We ran PET-OMAD-S (machine-learned potential) on HfZr3Hg2 in P4mm and found that its shear modulus (Hill average) is 22.73 GPa, its Young's modulus (Hill average) is 63.57 GPa, its elastic constant C11 is 132.2 GPa, its elastic constant C12 is 84.49 GPa, its elastic constant C13 is 103.5 GPa and its elastic constant C33 is 103.1 GPa.

When chalcopyrite zinc silicon nitride (at 3 GPa) is calculated with DFT-r2SCAN, the calculated band gap is 3.81 eV.

When Ta2NbCN2 in Imm2, No. 44 is calculated with DFT-HSE06, the formation energy is -0.99 eV per atom.

We ran PBEsol on HSE06 bands with spin–orbit coupling on silver aluminium telluride in P-4m2, No. 115 and found that its electron mobility at 300 K (mean over directions) is 1067 cm²/(V s), its electron mobility at 300 K (in the basal plane) is 1063 cm²/(V s), its electron mobility at 300 K (along c) is 1075 cm²/(V s), its hole mobility at 300 K (mean over directions) is 238.0 cm²/(V s), its hole mobility at 300 K (in the basal plane) is 257.0 cm²/(V s) and its hole mobility at 300 K (along c) is 199.9 cm²/(V s).

We ran DFT-r2SCAN on Mg6SSe2Te3 in Pm, No. 6 and found that its mean electron effective mass is 0.25 electron masses.

When MgRh2Al in P4/mmm is calculated with DFT-HSE06, the volume is 13.8 Å³ per atom.

We ran DFT-r2SCAN on TiMo3CN3 in Pm-3m and found that its density of states within about 0.2 eV of the Fermi level is 0.567 states/eV per atom.

When Sr4SiGeO8 in F222, No. 22 is calculated with HSE06+BSE, the refractive index at 589 nm with excitons is 1.804.